DFT results

formula; space group; case; method; result
ferruccite (NaBF4); -; (100)-plane biaxial strain: +1%; HSE06@PBE; calculated VBM–CBM gap 10.24 eV
tetragonal Fe2PtPd; P4/mmm; (100)-plane biaxial strain: -1%; EAM (force field); "strain energy 1.440 meV/atom; avg. in-plane stress (+ = tension) -1.807 GPa"